| crystal | symmetry | method | result | measured |
|---|---|---|---|---|
| chalcopyrite CdSiAs2 | I-42d, No. 122 | DFT (r2SCAN) | crystal density 5.04 g cm⁻³; energy above the convex hull of competing phases -48 meV/atom; atomisation energy per atom 3.07 eV per atom | density = 5.12 g/cm³ (chalcopyrite, X-ray density, X-ray diffraction) |
| Ga3Pd4Na2 | Cmce, No. 64 | DFT (r2SCAN) | average volume per atom 17.1 Å^3/atom | - |
| BiAu2Ca3 (101) | Pnma, No. 62 | r²SCAN+rVV10 | specific surface energy 0.76 J m⁻² | - |
| BaC4O4 | I4/mcm, No. 140 | a fit to the RPA's screening (on r²SCAN's bands) | screening parameter 1.33 Å⁻¹ | - |
| Rh5ThP2 | Immm, No. 71 | r²SCAN, quasi-harmonic to first order | r2SCAN-calculated average linear thermal expansivity at room temperature 9.8 10⁻⁶/K; linear thermal expansivity α averaged from 300 K to 1000 K using the r2SCAN meta-GGA 10.4 10⁻⁶/K; r2SCAN-calculated mean Grüneisen constant at room temperature 2.49; r2SCAN thermal pressure coefficient at room temperature 6.14 MPa/K | - |
| Li4VO4F | Cc | DFT (r2SCAN) | E_f -2.65 eV per atom | - |
| orthorhombic ZnGeN2 | Pna21 | hybrid DFT (HSE06) | phonon thermal conductivity along a at room temperature from the BTE with HSE06 force constants 62.87 W m-1 K-1; lattice thermal conductivity κb at room temperature from HSE06 BTE calculations 63.45 W m-1 K-1; c-axis lattice thermal conductivity at room temperature from the Boltzmann transport equation with HSE06 68.14 W m-1 K-1; thermal-conductivity-weighted median phonon mean free path at room temperature from HSE06 BTE calculations 462.7 nm; isotropic average of κl at room temperature in the absence of isotopic disorder (HSE06 Boltzmann transport calculation) 69.81 W m-1 K-1; proportion of heat-carrying phonon scattering due to 4-phonon interactions at room temperature (Peierls-Boltzmann equation, HSE06 hybrid functional) 3.4 % | - |
| TaZr2C3 | C2/m, No. 12 | DFT (r2SCAN) | lowest principal value of ρe-ph at room temperature from the r2SCAN functional 16.86 uOhm cm | - |